DFT results

According to DFT-r2SCAN, Sc<sub>5</sub>Cu<sub>4</sub>Al [P4/mmm, No. 123] has a bulk modulus B of 92 GPa.